First-principles data

ClF3 adsorbed on bare MgO(100) (coverage 0.71 per nm², reacted: split into F2Cl (on Mg) and F (on Mg), 1 Cl-F bond opened) was studied in r2SCAN+rVV10 (remark: not checked against measurements; other products may be lower), where its reaction energy for chemisorption from the gas, with reaction at the surface (negative = exothermic) equals -1.96 eV.
SiBr$_4$ adsorbate on a clean NiSi(010) substrate, space group Pnma (No. 62, standard setting), b shortest (coverage 0.89 per nm², reacted: split into SiBr3 (on Ni and Si) and Br (on Si), 1 Br-Si bond opened) was studied in r2SCAN+rVV10 (remark: not checked against measurements; the thin slab distorts; the surface is metastable, as it has a lower form; other products may be lower), where its reaction energy for chemisorption from the gas, with reaction at the surface (negative = exothermic) equals -2.57 eV.
CF$_2$/Si(100)-(2×1) with OH and H on opposite ends of each dimer and every OH on the same side of the row (coverage 0.85 per nm², reacted: CHF2 (with H from the surface, on O)) was studied in rev-vdW-DF2//r2SCAN+rVV10 (remark: not checked against measurements; other products may be lower), where its reaction energy for chemisorption from the gas, with reaction at the surface (negative = exothermic) equals -2.68 eV.
AlMe3 adsorbed on dried amorphous SiO2, with strained, exposed Si and 1.4 free OH per nm² (coverage 0.69 per nm², reacted: split into AlC2H6 (on O) and CH3 (on Si), 1 Al-C bond opened) was studied in HSE06-D3//r2SCAN+rVV10 (remark: the same calculation in r2SCAN+rVV10 missed its lab check; one small patch, and a learned potential made the glass; counts from the monomer, though the vapour can be largely dimers; the surface is metastable, as it has a lower form; other products may be lower), where its reaction energy for chemisorption from the gas, with reaction at the surface (negative = exothermic) equals -3.91 eV.
Within rev-vdW-DF2, XeF$_2$ on an otherwise clean Co(0001) surface (coverage 1.19 per nm², reacted: split into Xe (unbound) and 2 × F (on Co), 2 Xe-F bonds opened) (remark: the same calculation in r2SCAN+rVV10 missed its lab check) is found to have a reaction energy for chemisorption from the gas, with reaction at the surface (negative = exothermic) of -5.06 eV.
the GeCl$_4$ adsorption complex on fully NH-terminated TiN(111), the NH sitting in the following N layer positions (coverage 1.08 per nm², reacted: split into GeCl3 (unbound) and Cl (on Ti), 1 Ge-Cl bond opened) was studied in vdW-DF2 (remark: not checked against measurements; an idealized termination; other products may be lower), where its reaction energy for chemisorption from the gas, with reaction at the surface (negative = exothermic) equals -2.90 eV.
Within HSE06-D3//r2SCAN+rVV10, SiMe2Cl2 adsorbed on hydroxylated monoclinic HfO2(-111), with 2.3 terminal OH and 2.3 bridging OH per nm² (coverage 0.76 per nm², reacted: split into SiC2H6Cl (on Hf and O) and Cl (on Hf), 1 Si-Cl bond opened) (remark: not checked against measurements; other products may be lower) is found to have a reaction energy for chemisorption from the gas, with reaction at the surface (negative = exothermic) of -2.45 eV.
NH adsorbed on amorphous Al2O3 with 7.2 OH per nm² (coverage 0.90 per nm², reacted: NH2 (with H from the surface, on O)) was studied in HSE06-D3//r2SCAN+rVV10 (remark: not checked against measurements; one small patch, and a learned potential made the glass; the surface is metastable, as it has a lower form; other products may be lower), where its reaction energy for chemisorption from the gas, with reaction at the surface (negative = exothermic) equals -2.20 eV.
BCl$_3$ on bare tetragonal rutile SnO$_2$(110) (coverage 0.78 per nm², reacted: split into BCl2 (on O and Sn) and Cl (on Sn), 1 B-Cl bond opened) was studied in HSE06-D3//r2SCAN+rVV10 (remark: not checked against measurements; depends on the slab's thickness; other products may be lower), where its reaction energy for chemisorption from the gas, with reaction at the surface (negative = exothermic) equals -3.30 eV.
Within rev-vdW-DF2, H$_2$S on an otherwise clean Ir(111) surface (coverage 0.98 per nm², reacted: split into S (on Ir) and 2 × H (on Ir), 2 S-H bonds opened) (remark: the same calculation in r2SCAN+rVV10 missed its lab check; other products may be lower) is found to have a reaction energy for chemisorption from the gas, with reaction at the surface (negative = exothermic) of -2.81 eV.
Within ωB97M-V//r2SCAN+rVV10, GaMe3 adsorbed on bare β-Si3N4(0001) (coverage 0.67 per nm², reacted: split into Ga (on N) and 3 × CH3 (on Si), 3 Ga-C bonds opened) (remark: not checked against measurements; the surface is metastable, as it has a lower form) is found to have a reaction energy for chemisorption from the gas, with reaction at the surface (negative = exothermic) of -7.30 eV.
MeCHO adsorbed on hydroxylated anatase TiO2(001), with 4.7 terminal OH per nm² (coverage 0.78 per nm², reacted: C2H5O2 (with OH from the surface, on Ti)) was studied in RPBE-D3//r2SCAN+rVV10 (remark: not checked against measurements; the real surface's reconstruction is left out; other products may be lower), where its reaction energy for chemisorption from the gas, with reaction at the surface (negative = exothermic) equals -0.58 eV.
Within r2SCAN+rVV10, WF$_6$/Si$_{0.5}$Ge$_{0.5}$(100)-p(2×2), bare surface, buckled dimers (coverage 0.82 per nm², reacted: split into WF5 (on Ge and Si) and F (on Si), 1 W-F bond opened) (remark: this method missed its lab check; one random arrangement of the alloy; other products may be lower) is found to have a reaction energy for chemisorption from the gas, with reaction at the surface (negative = exothermic) of -2.15 eV.
RuCpEt(CO)2 adsorbed on bare Ru(0001) (coverage 0.99 per nm², reacted: split into RuC8H10O (on Ru) and CO (on Ru), 1 Ru-C bond opened) was studied in r2SCAN+rVV10 (remark: this method missed its lab check; other products may be lower), where its reaction energy for chemisorption from the gas, with reaction at the surface (negative = exothermic) equals -3.71 eV.
Within rev-vdW-DF2, SiI$_4$ adsorbed on the clean Si-Co-Si-terminated CoSi$_2$(111) surface (coverage 0.91 per nm², reacted: split into SiI2 (on Co and Si) and 2 × I (on Co and Si), 2 I-Si bonds opened) (remark: not checked against measurements; other products may be lower) is found to have a reaction energy for chemisorption from the gas, with reaction at the surface (negative = exothermic) of -2.87 eV.
InEt3 adsorbed on bare wurtzite ZnO(10-10) (coverage 0.75 per nm², reacted: split into InC4H10 (on O) and C2H5 (on Zn), 1 In-C bond opened) was studied in ωB97M-V//r2SCAN+rVV10 (remark: not checked against measurements; other products may be lower), where its reaction energy for chemisorption from the gas, with reaction at the surface (negative = exothermic) equals -2.42 eV.